First-principles data

orthorhombic gadolinium molybdate
functional: DFT-r2SCAN
rms displacement at 298 K (Gd, a): 0.084 Å
rms displacement at 298 K (Gd, b): 0.085 Å
rms displacement at 298 K (Gd, c): 0.085 Å
rms displacement at 298 K (Mo, a): 0.086 Å
rms displacement at 298 K (Mo, b): 0.086 Å
rms displacement at 298 K (Mo, c): 0.084 Å

ordered Mg₀.₅Zn₀.₅Te (P-4m2)
functional: r2SCAN+rVV10
percent change of axes for 1 percent of volume (a): 0.36
percent change of axes for 1 percent of volume (c): 0.29